Al3Hf (I4/mmm, tetragonal), Hf_i defect, Strukturbericht D0_22
functional: r²SCAN
remark: not checked against measurements; its lowest form is Hf on Al's site plus Al interstitial
defect formation energy (effective), E_f^eff, for the on-stoichiometry crystal at 300 °C: 1.83 eV
binding energy Eb for Hf on Al's site and Al interstitial (isolated defects minus complex): 0.09 eV